Q: What does PET-MAD-S 1.6 (machine-learned potential) give for MgAg₂SiSe₄ (space group I4̄2m, no. 121)?
A: The volume is 25.1 Å³/atom.

Q: What does r2SCAN+D3(BJ) give for LiIrTe₂ (space group R3̄m, no. 166)?
A: The volume is 22.5 Å³/atom.

Task: estimate the r2SCAN result for TaNi₃ (space group Pm3̄n, no. 223).
Answer: D_calc 12.11 g/cm^3, mean nearest-neighbour distance 2.373 Å, unit cell dimension a 4.609 Å and mean Ta-site bond distance (CN = 12) 2.577 Å

Q: What does rVV10 give for Zr2S3Te (space group P3m1) (-1% biaxial strain in the (0001) plane)?
A: The volume is 24.7 Å³/atom.

Task: estimate the PET-OMat-S (machine-learned potential) result for V₂CoSi₂ (space group Immm, no. 71) (remark: without LO-TO splitting).
Answer: top zone-centre optical mode 542 cm⁻¹

Q: What does r2SCAN give for Cu4SnGeS6 (space group Cm)?
A: The volume is 19.1 Å³/atom.

Q: What does PBEsol+DMFT give for CaMo₂O₄ (space group I4₁/amd, no. 141) (+1.2% uniaxial deformation along [100])?
A: The maximum dynamically screened moment of a d shell in the paramagnetic state is 1.692 μ_B and the maximum short-time (τ = 0) d-shell moment is 2.199 μ_B.

Task: estimate the r2SCAN+D3(BJ) result for HfPt₂Se₅Te (space group Cm, no. 8).
Answer: volume 24.2 Å³/atom

Task: estimate the r2SCAN result for PbBiO₂I (space group I4mm, no. 107).
Answer: ΔHf -1.28 eV per atom

Task: estimate the AFQMC result for TePI (space group P3m1).
Answer: atomization energy per atom 2.334 eV per atom

Q: What does PET-OMAD-S+D3(BJ) (machine-learned potential) give for tetragonal LaVO4 (space group I41/amd) (+1% uniaxial strain along [001])?
A: The average κL at 300 K is 3.472 W/(m·K), the lattice contribution to the thermal conductivity normal to the c axis at 300 K is 2.831 W/(m·K), the c-axis κ_lat at 300 K is 4.754 W/(m·K) and the direction-averaged lattice contribution to the thermal conductivity at 300 K with every element isotopically pure is 3.475 W/(m·K).

Task: estimate the N12 result for LaYO3 (space group P21/m).
Answer: calculated electronic band gap 3.25 eV

Q: What does PBEsol give for Rh₂PdSb (space group I4/mmm, no. 139)?
A: The direction-averaged ρλ is 9.057 10⁻¹⁶ Ω m², the (ρλ)_ab is 10.26 10⁻¹⁶ Ω m², the ρ0λ along c is 7.337 10⁻¹⁶ Ω m², the Hill-averaged Poisson ratio is 0.377, the isotropic aggregate VP is 4.980 km s⁻¹ and the S-wave velocity of the polycrystalline material is 2.214 km s⁻¹.

Q: What does LDA give for L12 Pt₃In (space group Pm3̄m, no. 221) (+3.6% strain along the [001] axis, no transverse cell relaxation)?
A: The average DOS within approximately ±0.2 eV of the Fermi level is 0.780 states/eV per atom, the mean carrier speed at the Fermi energy is 3.821 10⁵ m/s, the E(ε) − E(0) is 18.93 meV/atom and the stress along the uniaxial loading direction (positive for tension) is 10.09 GPa.

Task: estimate the PBEsol result for ScHfN₂ (space group R3̄m, no. 166).
Answer: ħω_p,c 6.816 eV, direction-averaged ρλ 10.24 10⁻¹⁶ Ω m², (ρλ)_ab 10.31 10⁻¹⁶ Ω m², ρ0λ along c 10.11 10⁻¹⁶ Ω m², total energy with respect to the P4/mmm structure 4.62 meV/atom and Hill-averaged Poisson ratio 0.200

Task: estimate the r2SCAN result for CaTiN₂ (space group I4̄2d, no. 122) (lattice fixed to that of CaSnN₂).
Answer: calculated smallest valence-to-conduction band gap at the same k-point 2.947 eV